Computed values

[r²SCAN] orthorhombic AuPd₂ in Cmcm, orthorhombic: electronic DOS in a window of about ±0.2 eV centered on the Fermi energy = 1.130 states/eV per atom